First-principles data

Calculations on La₃MnS₆ in No. 36 with r2SCAN+rVV10 yield a net magnetization of 0.18 T and a spin polarization at EF of 100 %.
Calculations on NaCuCoO₄ in No. 10 with r2SCAN+U yield a net magnetization of 0.15 T and a spin polarization at EF of 100 %.
With r2SCAN+U+rVV10, we obtain for Ag2MnAuBr6 in R3 a net magnetization of 0.19 T and a spin polarization at EF of 47 %.
Calculations on 6H-Ba₃YIr₂O₉ with r2SCAN yield a net magnetization of 0.049 T and a spin polarization at EF of -44 %.
Calculations on C8H13CuN5O7 in P-1 with r2SCAN+rVV10 yield a net magnetization of 0.039 T.
With r2SCAN+U, we obtain for CsGeVF₆ in No. 1 a net magnetization of 0.14 T.
With r2SCAN+rVV10, we obtain for Sr₃As in No. 166 a net magnetization of 0.045 T and a spin polarization at EF of -20 %.
Calculations on FeNi₇Rh₂ in No. 2 with r2SCAN yield a net magnetization of 1.01 T and a spin polarization at EF of -67 %.
With r2SCAN, we obtain for NiPt₂Zn in No. 65 a net magnetization of 0.24 T and a spin polarization at EF of -42 %.
Calculations on Nb6RhSb in Pm-3 with r2SCAN yield a net magnetization of 0.075 T and a spin polarization at EF of 11 %.
Calculations on Ag₂PbAuBr₈ in No. 10 with r2SCAN+rVV10 yield a net magnetization of 0.038 T and a spin polarization at EF of 0.0 %.
With r2SCAN, we obtain for ZrVCu in No. 38 a net magnetization of 0.079 T and a spin polarization at EF of -1 %.